DFT results

compound; symmetry; system; method; remark; result
tetragonal zirconium silicate; I4₁/amd, No. 141; H interstitial (Hᵢ), Δμi = 0 for all elements, relative to the elemental phases; r²SCAN with HSE06 band edges; "a lower state may be missing; not checked against measurements"; "formation energy with the Fermi level at midgap 0.60 eV; defect charge state q (EF at midgap) 1 e"
2×1-reconstructed (100) face of silicon with one hydrogen atom chemisorbed on every dimer atom; -; band of the Si-H stretch of SiH bonded to three Si (one mode per cell) at the reacting site before the step Si-H* + AlMe3 → Si-AlMe2* + CH4, 1.2 nm² surface cell; rev-vdW-DF2; not checked against measurements; infrared intensity I⊥ (per cell, field perpendicular to the surface plane) 17 km/mol
V_O + 2 F near the a-HfO₂/a-InGaZn₄O₇ interface; -; d_int = 1.8 Å (in a-InGaZn₄O₇, from interface #1); HISS; "one site in one model; a lower structure may be missing; not checked against measurements"; "total detachment energy of 2 F to free atoms, Fermi level at the valence band edge of amorphous InGaZn₄O₇ 2.12 eV; total energy gain from adding 2 free F atoms, with the Fermi level in the middle of the gap of amorphous InGaZn₄O₇ 5.51 eV; energy required to remove 2 F as free atoms, with EF at the CBM of amorphous InGaZn₄O₇ 8.91 eV"
gaseous Ni(CO)(N2); -; name: carbonyl(dinitrogen)nickel; B2GP-PLYP-D3(BJ)//ωB97X-D3(BJ); "not checked against measurements; the double hybrid and the other functionals disagree"; "vertical ionization energy 8.86 eV; adiabatic IE 8.73 eV"
disilicon dinitride oxide; -; O primary knock-on atom (PKA), sinoite-type, a > b > c, coordinated by 2 Si, 200-atom cell, T = 0 K, initial velocity ~3° from directly away from one bonded atom, 29° from a bond vector toward a neighbor, 99° to c, aimed to miss the N atom 2.7 Å ahead by 0.5 Å, one run at a recoil energy of 20.6 eV; r²SCAN molecular dynamics; -; "distance of the primary knock-on atom (PKA) from its initial position at 28.94 fs 1.97 Å; distance of the primary knock-on atom (PKA) from its initial position at 41.24 fs 2.37 Å; distance of the primary knock-on atom (PKA) from its initial position at 62.98 fs 2.72 Å; distance of the primary knock-on atom (PKA) from its initial position at 94.5 fs 2.69 Å; distance of the primary knock-on atom (PKA) from its initial position at 140.48 fs 2.83 Å; distance of the primary knock-on atom (PKA) from its initial position at 210.88 fs 3.16 Å"
Si–Si bond rupture in aqueous medium with HF₂⁻ as the etching species (silicon represented by the cluster SiH₂(OH)–SiH₂SiH₃); -; associative pathway, 3 additional explicit waters, etchant concentration 1 mol/L; ωB97M-V/SMD//B3LYP-D4; "this method missed its lab check; the change with temperature is unreliable"; "effective activation Gibbs energy at 80 °C (maximum rise above the lowest preceding minimum, reactants included) 63.2 kJ mol⁻¹; log10 of the Eyring rate constant per bond (s⁻¹) at 80 °C and 1 M etchant 3.5"
low-density a-InGaZnO₄ model with ρ = 5.24 g·cm⁻³; -; "Ga atom (bonded to 4 O; 2.57 Å from the defect) at interstitial H (charge -1; as a hydroxyl; nearest metals Ga at 2.6 Å, In at 2.7 Å, In at 2.7 Å, In at 2.9 Å and Zn at 3.0 Å)"; r2SCAN; "not checked against measurements; a learned potential made the glass; metals trap two of the electrons, and in HSE06 such forms are almost never as stable as charge +1; includes a lasting rearrangement of the glass; without the cell's charged background, about 0.2 eV higher per unit of positive charge; with the core hole its sign may differ"; "initial-state ΔBE(Ga 1s) vs. the Ga mean in the defect-free film 0.03 eV; Ga 1s binding energy shift in the initial-state approximation, relative to the same atom without the defect 0.04 eV"
CuAu-type In₀.₅Ga₀.₅As; -; diffusion of interstitial Mn, an ordered alloy, path: the lowest for long-range travel within one plane, charge +2; PBEsol; not checked against measurements; "Em 0.67 eV; activation volume for migration (positive when the barrier increases with pressure) 3.5 Å³; biaxial strain sensitivity of the activation energy for migration, (001) plane, tension positive -14 meV/%; lower limit over orientations of the change in hopping barrier per unit tensile strain, uniaxially stressed along [100] of the tetragonal cell -16 meV/%; maximum strain derivative of the migration barrier over orientations, for tensile strain under uniaxial stress along [100] of the tetragonal cell 3 meV/%"
methylated amorphous SiO2 (a model of SiOCH), with 2.8 Si-CH3 and 1.4 OH per nm², carrying the product of O-H* + Ru(C6H6)(chd) → O-Ru(C6H6)(chd·H)*; -; reaction Ru(C6H6)(chd·H)* + H2 → RuH(C6H6)(chd·H)* + H* (with that H on an atom that held the fragment), surface cell area 1.45 nm²; ωB97M-V//r²SCAN+rVV10; "not checked against measurements; a lower path may exist; one patch of a glass that a learned potential made; the slab may have a lower form"; "surface reaction barrier starting from the adsorbed state 1.35 eV; ETS relative to the separated reactants 1.26 eV"
amorphous In-Ga-Zn-O (In:Ga:Zn = 1:1:2); -; "Ga atom (bonded to 4 O; 2.93 Å from the defect) at an O vacancy (charge 0; the missing O was bonded to 1 In, 1 Ga and 2 Zn; nearest metals Zn at 1.6 Å, Zn at 1.7 Å, In at 2.1 Å, Ga at 2.9 Å and Ga at 3.7 Å)"; r2SCAN; "not checked against measurements; a learned potential made the glass; includes a lasting rearrangement of the glass; with the core hole its sign may differ"; "initial-state ΔBE(Ga 1s) vs. the Ga mean in the defect-free film -0.02 eV; Ga 1s binding energy shift in the initial-state approximation, relative to the same atom without the defect 0.40 eV"
an As dangling bond (backed by one Al, one Ga and one In) with added OH near the interface of Al2O3 on As-terminated In0.5Ga0.5As(001); -; 0.8 Å into the In0.5Ga0.5As from interface 2, the lower As-terminated (001) face of In0.5Ga0.5As against Al2O3; HSE06; "one site in one model; the carrier is trapped on other atoms nearby; the site was built around H, so may be tight; a lower structure may be missing; the passivant also bonds to other atoms; a nearby site is lower; a lower state of another sort isn't counted; not checked against measurements"; binding energy with respect to a gas-phase OH radical, positive when bound, with charge q = 0 before and after 3.28 eV
hydroxylated α-Al₂O₃(0001) slab bearing 15.3 bridge-bonded OH per nm²; -; etch step *Al + *OH + HF(g) + NH3(g) → *Al-F + H2O(g) + NH3(g) (HF turning OH into H2O, with NH3 as the proton's relay), 1.37 nm² supercell; ωB97M-V//r²SCAN+rVV10; "not checked against measurements; a surface atom is also pulled from its site"; "ΔE_rxn (separated reactants → separated products) 1.73 eV; ΔE from separated reactants to adsorbed products, prior to desorption 0.09 eV"
anatase TiO2 with 2 Sn for Ti in 8 formula units; -; one quasi-random cell, stress-free, space group C2/m, the ideal anatase cell's axes a ≤ b; r²SCAN+rVV10; not checked against measurements; "a 3.806 Å; unit-cell dimension b 3.825 Å; cell parameter along the c axis 9.826 Å; cell volume divided by the number of formula units 35.76 Å³"
gallium nitride; -; Mn dopant on a Ga site (MnGa), spin magnetic moments of 3 and 4 μB in charge states +1 and 0, respectively; DD-r²SCAN; such values missed their lab check; full width at half maximum of the emission band at 0 K for electron capture at charge +1 0.51 eV
wurtzite GaN with Mg on 4.17% of the cation sites and Zr on 4.17% of the cation sites; -; stress-free, one quasi-random Ga44Mg2Zr2N48 cell; PBEsol; not checked against measurements; kt^2 2.4 %
pristine C54 TiSi₂(001); -; O atom (bonded to H and C, and to Ti of the surface) of intact adsorbed hexafluoroacetylacetone (enol), at a coverage of 0.64/nm²; RPBE ΔSCF on r²SCAN+rVV10 geometries; "its lab check passed, but had no case like this; the thin slab distorts; the surface is metastable, as it has a lower form"; O 1s binding energy (referenced to the Fermi level, calibrated to one measured line) 534.07 eV